Computed values

We ran rev-vdW-DF2 on the reaction Ru(C6H6)(chd)* → Ru(cyclo[CCHCHCHCHCH])(chd)* + H* on Ru(0001) precovered with 7.5 NH per nm² (1.59 nm² cell, chd: 1,3-cyclohexadiene) (remark: this method missed its lab check on clean surfaces' barriers) and found that its activation energy from the adsorbed reactant is 0.94 eV and its transition-state energy relative to the gas-phase reactant is 0.11 eV.

We ran optB88-vdW//rev-vdW-DF2 on the surface reaction BHI_ads → BI_ads + H_ads on single-crystal Mo(110) (remark: the same calculation in rev-vdW-DF2 missed its lab check; the barrier may be far too high, as the path may not begin at the reactant's lowest pose; only an estimate, as no saddle converged) and found that its activation energy from the adsorbed reactant is 0.41 eV.

We ran RPBE//rev-vdW-DF2 on the reaction cod* → cyclo[CH2CH2CHCHCH2CHCHCH]* + H* on Rh(111) (cod: 1,5-cyclooctadiene) and found that its activation energy from the adsorbed reactant is 0.35 eV and its transition-state energy relative to the gas-phase reactant is 0.41 eV.

When the bond-breaking step that turns adsorbed Al(CH<sub>3</sub>)<sub>2</sub>ClI into adsorbed Al(CH<sub>3</sub>)<sub>2</sub>I plus chlorine adatom on Al/Sc-terminated Al<sub>3</sub>Sc(111) is calculated with RPBE//rev-vdW-DF2, the activation energy from the adsorbed reactant is 0.38 eV.

When the reaction CH2CH2OH* → CHCH2OH* + H* on Ir(111) is calculated with optB88-vdW//rev-vdW-DF2 (remark: the same calculation in rev-vdW-DF2 missed its lab check), the activation energy from the adsorbed reactant is 0.56 eV.

When the elementary step cyclo[CH(SiH)CHCHCHCH]* → cyclo[CH(Si)CHCHCHCH]* + H* on the Ni/Si-terminated NiSi(111) surface is calculated with RPBE//rev-vdW-DF2 (remark: the saddle is mainly another motion than the bond's breaking), the activation energy from the adsorbed reactant is 0.51 eV.

We ran r2SCAN+rVV10//rev-vdW-DF2 on the reaction SiF* → F* + Si* on Si-terminated CoSi2(111) (remark: the same calculation in rev-vdW-DF2 missed its lab check; the saddle has no imaginary mode on a rigid slab) and found that its activation energy from the adsorbed reactant is 1.30 eV.

When (CH<sub>3</sub>)<sub>3</sub>CNH<sub>2</sub>* → (CH<sub>3</sub>)<sub>3</sub>CNH* + H* on the Mo/Si-terminated (110) surface of tetragonal MoSi<sub>2</sub> is calculated with RPBE//rev-vdW-DF2, the activation energy from the adsorbed reactant is 1.59 eV and the transition-state energy relative to the gas-phase reactant is 1.17 eV.

When the transformation of surface-bound Ti(NH<sub>3</sub>)Cl<sub>4</sub> into surface-bound Ti(HCl)(NH<sub>2</sub>)Cl<sub>3</sub> on the nitrogen/titanium-terminated (100) face of TiN is calculated with RPBE//rev-vdW-DF2, the activation energy from the adsorbed reactant is 1.51 eV.

When cyclo[CH(SiCl<sub>2</sub>)CHCHCHCH]* ⟶ (Cp)* + SiCl<sub>2</sub>* on NbSi<sub>2</sub>(10-12) with Si termination is calculated with optB88-vdW//rev-vdW-DF2 (remark: the same calculation in rev-vdW-DF2 missed its lab check), the activation energy from the adsorbed reactant is 0.76 eV.

We ran optB88-vdW//rev-vdW-DF2 on SiIN(CH<sub>3</sub>)<sub>2</sub>* → SiN(CH<sub>3</sub>)<sub>2</sub>* + I* on C49 TiSi<sub>2</sub>(021) (Si-terminated, a < c < b setting) (remark: the same calculation in rev-vdW-DF2 missed its lab check) and found that its activation energy from the adsorbed reactant is 0.30 eV.

We ran r2SCAN+rVV10//rev-vdW-DF2 on SiCl<sub>2</sub>I* dissociation to SiClI* + Cl* on Si-terminated IrSi(011) (cell axes ordered b < a < c) (remark: the same calculation in rev-vdW-DF2 missed its lab check) and found that its activation energy from the adsorbed reactant is 0.07 eV.

We ran r2SCAN+rVV10//rev-vdW-DF2 on the reaction C2H6* → C2H5* + H* on Mo/N-terminated β-Mo2N(001) (remark: the same calculation in rev-vdW-DF2 missed its lab check) and found that its activation energy from the adsorbed reactant is 0.71 eV and its transition-state energy relative to the gas-phase reactant is 0.28 eV.

When the reaction Al(CH3)2ClF* → Al(CH3)2F* + Cl* on Al/Rh-terminated RhAl(110) is calculated with RPBE//rev-vdW-DF2, the activation energy from the adsorbed reactant is 0.41 eV.

We ran RPBE//rev-vdW-DF2 on the reaction Co(EtCp)2* → Co(cyclo[C(CHCH3)CHCHCHCH])(EtCp)* + H* on Al/Co-terminated CoAl(110) precovered with 1.9 CH3CH(CH2)CH3 per nm² (cell cross-section 1.6 nm^2) (remark: the program warned about an electronic state; the reactant is unbound in this method, so this means little) and found that its activation energy from the adsorbed reactant is 1.14 eV.